A film, in (110) orientation, of Fe3PtNi2 (about 7 Å thick (on the ordered crystal's own axes), with Ru for the outermost Fe) was studied in DFT (PBEsol), where its total magnetic moment per atom equals 1.2 μB/atom.
Within HSE06 hybrid DFT, the (100) surface of Co3Si (Pmmn) (7.9 Å film) is found to have a total magnetic moment per atom of 1.3 μB/atom.
Within DFT (PBEsol), FeAlO4 (I4_1md, no. 109) (remark: not the ground state) is found to have a total magnetic moment per atom of 0.5 μB/atom.
A (110) film of GdPdBi (about 12 Å thick, with La for the outermost Gd) was studied in DFT (PBEsol), where its total magnetic moment per atom equals 1.4 μB/atom.
Within DFT (PBEsol), the (001) surface of Tl2ReCl2Br4 (C2/m) (17.7 Å film) (remark: not the ground state) is found to have a total magnetic moment per atom of 0.3 μB/atom.
The (100) surface of Co3Ni (Pmmn) (11.9 Å film) was studied in optB88-vdW, where its total magnetic moment per atom equals 1.4 μB/atom.
CrIr6Pd (P4/mmm, no. 123) was studied in DFT (PBEsol) (remark: doubtful), where its total magnetic moment per atom equals 0.0 μB/atom.
Within r2SCAN meta-GGA, La2Mn2Rh3B4 (Fmmm, no. 69) is found to have a total magnetic moment per atom of 0.3 μB/atom.
Within r2SCAN meta-GGA, FeBi2F8(001) (C2/m, no. 12) (8.8 Å film) is found to have a total magnetic moment per atom of 0.4 μB/atom.
Within DFT (PBEsol), W2Cr(100) (I4/mmm, no. 139) (7.6 Å film) is found to have a total magnetic moment per atom of 0.3 μB/atom.
Within rMS-RPBEl, ScFeAl2(110) (P4/mmm, no. 123) (8.3 Å film) is found to have a total magnetic moment per atom of 0.6 μB/atom.
Within HSE06 hybrid DFT, Co2CuAl3(110) (P4/mmm, no. 123) (6.0 Å film) (remark: doubtful) is found to have a total magnetic moment per atom of 0.5 μB/atom.